Calculated properties

| compound | symmetry | case | method | result |
|---|---|---|---|---|
| Pd2Si5GeP4 | P1 | -4.5% uniaxial strain along [010] | hybrid DFT (HSE06) | calculated band gap 0.54 eV |
| CH3GeNO | Pnma | at 4 GPa | TASK | calculated smallest direct gap 6.591 eV |
| In2VF6 | C2/m | magnetic moments reversed on every other (001) plane | PBE0 | largest spin moment on one atom 1.017 μB |
| Ta3Nb2CN4 | P3m1 | - | PET-OMat-S (machine-learned potential) | shear modulus (Hill average) 202.3 GPa; Young's modulus (Hill average) 501.5 GPa; elastic constant C11 578.3 GPa; elastic constant C12 174.6 GPa; elastic constant C13 165.1 GPa; elastic constant C33 735.8 GPa |